First-principles data

According to DFT (PBEsol), RuCo in P3m1 (-1% (0001) biaxial strain) has a lattice constant a of 2.588 Å, a lattice constant c of 16.24 Å, a density of 11.28 g/cm³, a mean distance to the nearest neighbour of 2.497 Å, a shortest distance from Co to its first shell of neighbours of 2.424 Å and a longest distance from Co to its first shell of neighbours of 2.588 Å.
According to DFT (r2SCAN), CdHgSeTe in P3m1 (-2% biaxial strain in the (0001) plane) has a lattice constant a of 4.415 Å, a lattice constant c of 7.483 Å, a density of 6.831 g/cm³, a mean distance to the nearest neighbour of 2.693 Å, a shortest distance from Hg to its first shell of neighbours of 2.702 Å and a longest distance from Hg to its first shell of neighbours of 2.822 Å.
According to DFT (PBE), Sr2HfSnO6 in P4/mmm (under 8 GPa) has a lattice constant a of 4.075 Å, a lattice constant c of 8.092 Å, a density of 7.024 g/cm³, a mean distance to the nearest neighbour of 2.190 Å, a shortest distance from Sn to its first shell of neighbours of 2.003 Å and a longest distance from Sn to its first shell of neighbours of 2.038 Å.
According to DFT (PBE), cubic PbHfO3 (under 4 GPa) has a lattice constant a of 4.121 Å, a density of 10.29 g/cm³, a mean distance to the nearest neighbour of 2.231 Å, a shortest distance from O to its first shell of neighbours of 2.061 Å, a longest distance from O to its first shell of neighbours of 2.061 Å and a change in volume of -2.260 %.